DFT results

With r2SCAN, we obtain for AlB2-type B2V (P6/mmm) (-2.4% (0001) biaxial strain) an electronic density of states near the Fermi level (within about 0.2 eV) of 0.389 states/eV per atom, a mean Fermi velocity ⟨vF⟩ of 5.091 10⁵ m/s, a ΔE vs. the undeformed cell of 23.11 meV atom⁻¹ and a mean in-plane normal stress in the tension-positive convention of -20.47 GPa.
Calculations on HfLuN4Zr2 (P2/m) with PBEsol yield an electronic density of states near the Fermi level (within about 0.2 eV) of 0.272 states/eV per atom, a Hill-averaged shear modulus GH of 169.5 GPa, an E_Hill of 415.6 GPa, an isotropic Poisson ratio (VRH) of 0.226, a vL (polycrystal) of 6.812 km s⁻¹ and a transverse sound velocity vt of the polycrystalline aggregate of 4.054 km s⁻¹.
Calculations on NbCr2B4 (Immm) with PBEsol yield an electronic density of states near the Fermi level (within about 0.2 eV) of 0.666 states/eV per atom.
Calculations on AuCdY2 (Fm-3m) with PBEsol yield an electronic density of states near the Fermi level (within about 0.2 eV) of 0.792 states/eV per atom and a mean Fermi velocity ⟨vF⟩ of 3.961 10⁵ m/s.
Calculations on AlHf3 (Pm-3n) with SG4 yield an electronic density of states near the Fermi level (within about 0.2 eV) of 0.969 states/eV per atom, a Hill-averaged shear modulus GH of 61.33 GPa, an E_Hill of 156.2 GPa, a c11 of 225.3 GPa, a c12 of 59.97 GPa and a c44 of 50.13 GPa.
With HISS, we obtain for Co2Ta (Fd-3m) (3 GPa) an electronic density of states near the Fermi level (within about 0.2 eV) of 0.630 states/eV per atom, a spin polarization P close to the Fermi level of 3.03 % and a largest local spin magnetic moment μ_spin of 1.685 Bohr magnetons.
Calculations on Co2Ni3Pd2 (Cm) with BEEF-vdW yield an electronic density of states near the Fermi level (within about 0.2 eV) of 1.163 states/eV per atom, a spin polarization P close to the Fermi level of -79.07 % and a largest local spin magnetic moment μ_spin of 1.883 Bohr magnetons.
Calculations on C3Cr2Ta2 (C2/m) with HSE06 yield an electronic density of states near the Fermi level (within about 0.2 eV) of 0.254 states/eV per atom, a Hill-averaged shear modulus GH of 179.6 GPa, an E_Hill of 443.1 GPa, an isotropic Poisson ratio (VRH) of 0.234, a vL (polycrystal) of 6.801 km s⁻¹ and a transverse sound velocity vt of the polycrystalline aggregate of 4.010 km s⁻¹.
Calculations on STi2 (P63/mmc) with WC yield an electronic density of states near the Fermi level (within about 0.2 eV) of 0.729 states/eV per atom.
With HSE06, we obtain for AgCu6Pt (P4/mmm) (remark: doubtful) an electronic density of states near the Fermi level (within about 0.2 eV) of 0.189 states/eV per atom.
With r2SCAN, we obtain for Au2InZr3 (P4/mmm) (uniaxial strain ∥ [001]: -1%) an electronic density of states near the Fermi level (within about 0.2 eV) of 0.843 states/eV per atom and a σ_uniaxial (tensile > 0) of -0.903 GPa.
Calculations on AgGa4Ni (P4/mmm) (uniaxial strain ∥ [001]: -2%) with PBEsol yield an electronic density of states near the Fermi level (within about 0.2 eV) of 0.337 states/eV per atom and a σ_uniaxial (tensile > 0) of -0.956 GPa.